Simulation summary

Crystal & Space group & Case & Functional & Calculated bandgap energy [eV] \\
\hline
InGa2Si & Pmmm & on the lattice of InGa2Al & HSE06 & 0.00 \\
K$_{2}$SrSiO$_{4}$ & I-42m & - & GW (G0W0@r2SCAN) & 5.50 \\